At the DFT (r2SCAN) level, Ba₂ZrSnO₆ in Fm-3m (remark: doubtful: the cell and its end members may not have kept one structure) shows an E_mix (ref. BaZrO₃ and BaSnO₃, both I4/mcm) of -25.27 meV atom⁻¹.